{"compound": "disilver sulfide", "space_group": "Cmcm", "method": "r2SCAN+D4", "E_form [eV per atom]": -0.12, "observed": "Ag2S (α): formation enthalpy -32.6 kJ/mol (298.15 K)"}
{"compound": "Mn₃ScN₃", "space_group": "Cmcm", "method": "r²SCAN", "E_form [eV per atom]": -0.91}
{"compound": "FeCrNb2O8", "space_group": "P2", "method": "r2SCAN+U", "E_form [eV per atom]": -2.62}
{"compound": "HfIr₂", "space_group": "Fd3̄m", "method": "PBE", "E_form [eV per atom]": -0.65}
{"compound": "double perovskite Sr₂ZnOsO₆", "method": "r²SCAN", "E_form [eV per atom]": -2.15}
{"compound": "CoZn₂As", "space_group": "P4₂/mnm", "method": "r²SCAN", "E_form [eV per atom]": 0.00}
{"compound": "LiLa₂Co₆", "space_group": "I4₁/amd", "method": "PBE", "E_form [eV per atom]": 0.02}
{"compound": "MnFeCoAs", "space_group": "F-43m", "method": "r²SCAN", "E_form [eV per atom]": -0.05}